Computed values

Q: What does r2SCAN give for quadruple perovskite V4Cu3NaO12?
A: The spin polarization P at the Fermi energy is -100 %.

Q: What does r2SCAN give for La4CoPt [C2/c]?
A: The imaginary part of the dielectric constant due to interband transitions at 3 eV is 12 and the imaginary part of the dielectric constant due to interband transitions at 5 eV is 8.0.

Q: What does r2SCAN give for Ni4Co5 [I4/mmm]?
A: The absorption cross section per unit volume of a small sphere in water from 400 to 700 nm is 13 μm²/μm³ and the absorption cross section per unit volume of a small sphere in water from 700 to 1350 nm is 3.5 μm²/μm³.

Task: estimate the r2SCAN result for IrTi3Sr4O12 [P4/m].
Answer: elastic stiffness constant C11 326 GPa, elastic stiffness constant C12 106 GPa, elastic stiffness constant C13 122 GPa, elastic stiffness constant C33 345 GPa, elastic stiffness constant C44 73.4 GPa and elastic stiffness constant C66 131 GPa

Q: What does r2SCAN give for KAg5S3 [P-62c]?
A: The DOS effective mass md* of the conduction band is 0.18 m0, the effective density of states for electrons at T = 300 K is 1.9e+18 per cm³, the gap to the next-higher conduction band is 0.69 eV, the mh* is 1.0 m0, the hole DOS mass mdh is 1.8 m0 and the valence band effective density of states Nv at 300 K is 6e+19 per cm³.

Task: estimate the r2SCAN+rVV10 result for YNd2Tl3Te6 [C2/m].
Answer: 6s orbital population per Tl atom (occupied states) 1.9, DOS-weighted average of E − E_VBM over occupied Tl 6s states -5.33 eV, 6p orbital population per Tl atom (occupied states) 1.0, 5d orbital population per Nd atom (occupied states) 1.9, 4d orbital population per Y atom (occupied states) 1.8 and 5s orbital population per Te atom (occupied states) 1.7

Q: What does r2SCAN give for MnTa3B7 [Cmcm]?
A: The elastic stiffness constant C11 is 588 GPa, the elastic stiffness constant C12 is 160 GPa, the elastic stiffness constant C13 is 173 GPa, the elastic stiffness constant C22 is 634 GPa, the elastic stiffness constant C23 is 167 GPa and the elastic stiffness constant C33 is 597 GPa.

Q: What does r2SCAN give for A15 HgZr3?
A: The average atomic basin volume of zirconium from Bader analysis is 19.1 Å³ and the average atomic basin volume of mercury from Bader analysis is 29.9 Å³.

Task: estimate the r2SCAN result for InMnNb6 [Pm-3].
Answer: average Bader charge of Nb 0.23 e, average Bader charge of Mn -0.50 e and average Bader charge of In -0.90 e

Q: What does r2SCAN+U shifted to the HSE06 gap give for MoNaF6 [C2/m]?
A: The long-wavelength refractive index is 1.51, the ε_inf is 2.28, the refractive index at a wavelength of 589 nm is 1.54, the birefringence Δn at long wavelengths is 0.016, the refractive-index anisotropy at 589 nm is 0.011 and the direct absorption onset at α = 1 μm⁻¹ is 2.30 eV.

Q: What does r2SCAN+rVV10 give for Sn2Ba2Sb2As [C2/m]?
A: The N(EF) including spin-orbit coupling is 0.29 per eV per atom.

Task: estimate the r2SCAN result for Sc4Sb3 [I-43d].
Answer: magnitude of ms(Sc) with SOC 0.48 μ_B and spin contribution to the total magnetic moment with SOC 2.95 μB per formula unit

Task: estimate the r2SCAN result for RhGe4 [P3121].
Answer: product of resistivity and electron mean free path along the least favourable axis 46.2 ×10⁻¹⁶ Ω m²

Q: What does r2SCAN give for NiCoCr2Ta2 [Amm2]?
A: The average atomic basin volume of tantalum from Bader analysis is 14.9 Å³, the average atomic basin volume of chromium from Bader analysis is 11.7 Å³, the average atomic basin volume of cobalt from Bader analysis is 12.7 Å³ and the average atomic basin volume of nickel from Bader analysis is 13.2 Å³.

Q: What does r2SCAN give for Pb2MnF11 [Ibam]?
A: The dNN(Mn–F) is 1.82 Å and the dNN(Pb–F) is 2.02 Å.

Task: estimate the r2SCAN result for Au4AgTi [Pmmm].
Answer: μ_Ti 0.72 μ_B

Task: estimate the r2SCAN+U result for V3BO6 [Pnma].
Answer: E_VBM − E_VBM(opposite spin) 2.78 eV and width of the fully spin-polarized energy window above the CBM 1.40 eV

Q: What does r2SCAN+rVV10 shifted to the HSE06 gap give for ScAgSrTe2Se [Cmcm]?
A: The calculated absorption onset relative to the band gap is 0.38 eV, the direct absorption onset at α = 10 μm⁻¹ is 2.46 eV, the direct contribution to the absorption coefficient at 589 nm is 5.3 per μm and the maximum theoretical PV efficiency for a 0.5-micrometer-thick absorber (direct absorption only) is 21.5 %.

Q: What does r2SCAN+U shifted to the HSE06 gap give for MnMg2SbO6 [P1]?
A: The long-wavelength refractive index is 1.95, the ε_inf is 3.82, the refractive index at a wavelength of 589 nm is 2.01, the birefringence Δn at long wavelengths is 0.142, the refractive-index anisotropy at 589 nm is 0.175 and the Abbe number is 19.

Q: What does r2SCAN give for BaMgAuAl2 [Imm2]?
A: The plasma energy is 4.32 eV, the RMS Fermi velocity is 5.76 ×10⁵ m/s, the product of electrical resistivity ρ and carrier mean free path λ is 17.1 ×10⁻¹⁶ Ω m², the plasma frequency along the direction where it is lowest is 3.98 eV, the maximum plasma frequency is 4.67 eV and the resistivity × MFP along the best axis is 16.0 ×10⁻¹⁶ Ω m².

Task: estimate the r2SCAN+U result for KPu2Cl6 [P-31m].
Answer: formation enthalpy -2.38 eV per atom

Q: What does r2SCAN give for Mg4Rh2GeSi [P-6m2]?
A: The bulk modulus is 98 GPa.

Task: estimate the GW (G0W0 from r2SCAN) result for In2Ca3As4 [Pnnm].
Answer: calculated Eg 1.08 eV

Q: What does HSE06 give for SnRhNiY [F-43m]?
A: The calculated Eg is 0.00 eV.